DFT results

Compound; System; Theory; Remark; ¹¹⁵In quadrupole coupling C_Q (eQV_zz/h) [MHz]; η_Q
InGaZnO4 (amorphous); "In atom (with a share of the trapped electrons; neighbours O at 2.17, 2.20, 2.22 and 2.25 Å; nearest metal In at 2.84 Å; 2.03 Å from the defect) at an O vacancy (charge 0; the missing O was bonded to 2 In, 1 Ga and 1 Zn; nearest metals In at 2.0 Å, In at 2.1 Å, Ga at 2.4 Å, Zn at 2.4 Å and In at 3.2 Å)"; HSE06 on r2SCAN geometries; "such values missed their lab check, which had only other elements; a learned potential made the glass; the sign means little, as η is near 1"; -211; 0.99